First-principles data

Within DFT-PBEsol, Al2CuAg2Ir (P-4m2, #115) (at 4 GPa) is found to have a change in volume of -3.196 %.
Within DFT-PBEsol, δ3-molybdenum mononitride (-3% uniaxial strain along [0001]) is found to have a lattice constant a of 5.740 Å, a lattice constant c of 5.459 Å, a density of 9.379 g/cm³, a mean distance to the nearest neighbour of 2.120 Å, a shortest distance from N to its first shell of neighbours of 2.109 Å and a longest distance from N to its first shell of neighbours of 2.179 Å. Measurements on unstrained MoN (hexagonal, P63mc) find a = 5.725, c = 5.608 Å (superstructure cell with doubled axes). Measurements on unstrained MoN (phase not stated) find a density of 9180 kg/m³, or 9.18 g/cm³.
Within DFT-PBE, ZrSi5N8 (I-4, #82) is found to have a volume of 10.7 Å³ per atom.
Within DFT (LDA), HfNbO4 (P21/c) (remark: doubtful) is found to have a density of states within about 0.4 eV of the Fermi level of 0.499 states/eV per atom.
Within DFT-PBEsol, B4N3P (Cm) (+1.5% biaxial strain in the (001) plane) is found to have a longest distance from P to its first shell of neighbours of 1.871 Å and a strain normal to the (001) plane of -0.705 %.
Within vdW-DF2, C15 V2Ta (-4.5% biaxial strain in the (001) plane) is found to have a density of states within about 0.2 eV of the Fermi level of 1.036 states/eV per atom.
Cr3PtAsP (Pmc21) was studied in DFT-PBE, where its volume equals 14.3 Å³ per atom.
Within DFT-PBEsol, SnPb2SSe2 (Immm, #71) is found to have a lowest optical phonon at the zone centre (negative if imaginary) of -87.99 cm⁻¹.
Within rigid-ion Morse (force field), MgGeO3 (magnesium metagermanate) (Cm, #8) is found to have a shear modulus (Hill average) of 58.61 GPa, a Young's modulus (Hill average) of 154.1 GPa, a Poisson's ratio (Hill average) of 0.314, a longitudinal speed of sound in a polycrystal of 6.995 km/s, a transverse speed of sound in a polycrystal of 3.639 km/s and an elastic Debye temperature of 547.2 K. As measured, MgGeO3 (ilmenite structure, R-3) has a longitudinal speed of sound of 7.97 km/s (polycrystal) and a transverse speed of sound of 4.21 km/s (polycrystal).
Within HSE06@PBE, CdZn3Se2Te2 (Pm) (+1.2% biaxial strain in the (001) plane) is found to have a theoretical band gap of 1.36 eV.
Pb6SeS2Te3 (P31m) was studied in HSEsol, where its theoretical smallest direct gap equals 1.373 eV.
Within RPBE, NbTaAg2O6 (R3, #146) is found to have an elastic constant C33 of 197.1 GPa, an elastic constant C44 of 23.68 GPa, a Poisson's ratio (Hill average) of 0.376, a longitudinal speed of sound in a polycrystal of 4.659 km/s, a transverse speed of sound in a polycrystal of 2.080 km/s and an elastic Debye temperature of 297.4 K.